Calculated properties

surface-bound F atom on the Si-terminated TaSi2(10-12) slab, 1.0 F atoms/nm², most stable site by r2SCAN+rVV10 on rescaled rev-vdW-DF2 geometries (remark: the same calculation in rev-vdW-DF2 missed its lab check on pure metals) -> adsorption energy (F taken from gaseous HF minus ½ H2, negative if exothermic) -1.31 eV
Ge(OMe)4 adsorbed on bare Cu(111), coverage 1.14 per nm², intact by r2SCAN+rVV10 (remark: this method missed its lab check; at best metastable, as a reacted form is lower in r2SCAN+rVV10) -> adsorption energy (negative if bound) -1.40 eV
charge-compensated Gd-doped tetragonal Hf0.5Zr0.5O2 (P42/nmc) with Gd on 6.25% of cation sites and vacancies on 1.56% of O sites, clamped to the polar phase's (111) plane at 0% biaxial strain, in its own lowest orientation, one quasi-random Hf15Zr15Gd2O63 cell by HSE06 on r2SCAN+rVV10 geometries (remark: not checked against measurements; the tetragonal cell is distorted, and is tetragonal only on average; 4f levels left out) -> calculated bandgap (counting any defect levels) 5.52 eV
reaction of the silicon oxynitride model cluster Si(NH2)3-OSiH3 with aqueous OH⁻ to break the Si–O bond, 3 further explicit waters, etchant at 1 mol/L, associative path by ωB97M-V/C-PCM//B3LYP-D4 (remark: this method missed its lab check; the change with temperature is unreliable) -> log10 of the Eyring rate constant per bond (s⁻¹) at 80 °C and 1 M etchant 0.4
5-layer stack of BN in Ab Bc Ca Bc Cb stacking, sites lettered from the bottom, anions in capitals by HSE06 on r2SCAN+rVV10 geometries (remark: not checked against measurements) -> calculated bandgap 5.51 eV
amorphous InGaZnO4, Ga atom (bonded to 4 O; 3.83 Å from the defect) at interstitial H (charge -1; as H on metal; nearest metals Ga at 1.8 Å, In at 2.0 Å, Ga at 2.9 Å, In at 2.9 Å and In at 3.0 Å) by LAK on r2SCAN geometries (remark: such values missed their lab check; a learned potential made the glass; usually not the lowest form at this charge) -> C_Q (e²qQ/h) of ⁷¹Ga 13.8 MHz
surface reaction CH3NC(CH3)NCH_ads → CH3NC(CH3)NC_ads + H_ads on single-crystal Ru(0001) by RPBE//rev-vdW-DF2 -> intrinsic activation energy of the surface step, from the adsorbed reactant 0.55 eV
interstitial hydrogen in amorphous indium gallium oxide (In:Ga = 1:1), 180-atom sample no. 4 by HISS + transition-state theory with r2SCAN prefactors (remark: a learned potential made the glass; the activation energy is too high, to judge by measurements) -> common logarithm of the defect's effective diffusion coefficient in cm² s⁻¹, 100 °C, EF = EC, trapping at charge -1 included -21.0, common logarithm of the defect's effective diffusion coefficient in cm² s⁻¹, 200 °C, EF = EC, trapping at charge -1 included -16.7, common logarithm of the defect's effective diffusion coefficient in cm² s⁻¹, 300 °C, EF = EC, trapping at charge -1 included -14.0, common logarithm of the defect's effective diffusion coefficient in cm² s⁻¹, 400 °C, EF = EC, trapping at charge -1 included -12.0
CH3CHCH2* → CH3CHCH* + H* on the Mo/N-terminated β-Mo2N(001) surface by rev-vdW-DF2 (remark: not checked against measurements) -> reaction energy with each species adsorbed separately -0.11 eV
hydrogen interstitial near the interface between monoclinic ZrO2(001) and amorphous SiO2, 6.3 Å into the amorphous SiO2 from interface 1, bonded to 1 O at charge +1, bonded to 1 Si at charge -1 by TASK (remark: one site in one model; its depth differs with its charge; the same calculation in HSE06 missed its lab check) -> trap level Et(+1/-1) above EV of monoclinic ZrO2 3.26 eV
Si(001) 2×1 surface without co-adsorbates, reaction SiH2Cl* → SiH2* + Cl* (decomposition of an adsorbed fragment; the group's Cl moves to a surface Si atom that is three or more bonds from its site, and its Si atom bonds to a surface Si atom that is two bonds from its site) at the two atoms of one dimer (Si-SiH2Cl and Si-Cl), 2.36 nm² cell by r2SCAN+rVV10 (remark: a state with two lone dangling bonds may have a lower, spin-polarized form) -> interatomic distance of the newly created Cl-Si bond in the reaction product 2.08 Å, Si-Si bond length of the newly formed bond in the product 2.41 Å
cubic InP [F-43m, No. 216], Sc on the In site, neutral by hybrid DFT (HSE06) -> nearest-neighbor Sc–P distance (4 P atoms) 2.56 Å, radial force constant kr between Sc and each of its 4 nearest P neighbours 5.9 eV/Å²